First-principles data

[r2SCAN] low-density a-InGaZnO4 (ρ = 4.75 g/cm³), In atom (bonded to 6 O; 2.03 Å from the defect) at an O vacancy (charge +2; the missing O was bonded to 3 In and 1 Ga; nearest metals In at 2.0 Å, Ga at 2.2 Å, In at 2.4 Å, In at 2.8 Å and Zn at 3.5 Å) (remark: such values missed their lab check, which had only other elements; a learned potential made the glass): ¹¹⁵In C_Q = 319 MHz, asymmetry parameter η of the electric field gradient tensor = 0.18